DFT results

* Zn2I5Cl [C2]: HSEsol formation energy from the elements -0.64 eV/atom
* Ag2NaS3SeTa [Pmn21, no. 31]: r2SCAN+rVV10 formation energy from the elements -0.75 eV/atom
* Bi2PbSe2Te2 [R-3m, no. 166]: r2SCAN+rVV10 formation energy from the elements -0.44 eV/atom
* BaAlGe3 [I4mm]: GGA-PBEsol formation energy from the elements -0.37 eV/atom
* KO6VW [Cc, no. 9]: HSEsol formation energy from the elements -2.32 eV/atom
* HfN4Sc3 [P63/mmc, no. 194]: r²SCAN formation energy from the elements -2.11 eV/atom
* AcI2 [I4/mmm, no. 139]: rev-vdW-DF2 formation energy from the elements -1.43 eV/atom
* Pb4Sn2Sb2O13 [C2221]: r²SCAN formation energy from the elements -1.61 eV/atom
* NSn2Th [P4/nmm, no. 129]: r²SCAN formation energy from the elements -0.98 eV/atom
* vanadium pentoxide (V2O5) [C2, no. 5]: r2SCAN+rVV10 formation energy from the elements -2.46 eV/atom [measured: V2O5 (Pmmn): formation enthalpy = -370.6 kcal/mol, or -2.296 eV/atom (298.15 K)]
* AlBiSe2 [R-3m, no. 166]: r²SCAN formation energy from the elements -0.67 eV/atom
* GeSb4Se4 [P-3m1]: r2SCAN+D4 formation energy from the elements -0.17 eV/atom